RPBE//rev-vdW-DF2 gives CH3 adsorbed on the (10-15) face of ruthenium already covered with 1.8 cyclopentadienyl ligands per square nanometer (1.69 nm² of surface per periodic cell) (remark: the same calculation in rev-vdW-DF2 missed its lab check on clean surfaces; the clean surface's cell may differ in width) a ΔΔE_ads vs. clean surface (positive = weaker binding) of 0.11 eV.
RPBE//rev-vdW-DF2 gives atomic H on the (211) facet of Rh precovered with 2.2 MeCp ligands per square nanometre (1.78 nm² of surface per periodic cell) (remark: the same calculation in rev-vdW-DF2 missed its lab check on clean surfaces; the clean surface's cell may differ in width) a ΔΔE_ads vs. clean surface (positive = weaker binding) of 0.11 eV.
optB88-vdW//rev-vdW-DF2 predicts that adsorbed OH on Mo(110) with preadsorbed C6H6 at 1.7 per nm² (1.75 nm² of surface per periodic cell) (remark: the same calculation in rev-vdW-DF2 missed its lab check on clean surfaces; the clean surface's cell may differ in width) has a ΔΔE_ads vs. clean surface (positive = weaker binding) of 0.12 eV.